Calculated properties

* Ag4Sc3Y (P4/mmm): r²SCAN elastic constant C11 113 GPa, elastic constant C12 68.2 GPa, elastic constant C13 69.2 GPa, elastic constant C33 117 GPa, elastic constant C44 40.9 GPa, elastic constant C66 43.4 GPa